{"compound": "hexagonal AlTeBr3Cl4", "space_group": "P63mc", "method": "r²SCAN+D4", "net magnetic moment μ [μB/atom]": 0.00}
{"compound": "orthorhombic ZnSi2P3", "space_group": "Imm2", "method": "DFT (r2SCAN)", "net magnetic moment μ [μB/atom]": 0.00}
{"compound": "trigonal Ba3In2WO9", "space_group": "P-3m1", "method": "hybrid DFT (HSE06)", "net magnetic moment μ [μB/atom]": 0.00}
{"compound": "monoclinic Li2HfO3", "space_group": "C2/c", "method": "DFT (r2SCAN)", "net magnetic moment μ [μB/atom]": 0.00}